First-principles data

gaseous WO2(NEt2)2⁺, doublet, cation of: bis(diethylamido)dioxotungsten by ωB97X-D3(BJ) → maximum Hirshfeld net spin (α − β) at any one oxygen centre 0.03, lowest Hirshfeld spin population on one diethylamido ligand 0.13, highest Hirshfeld spin population on one diethylamido ligand 0.89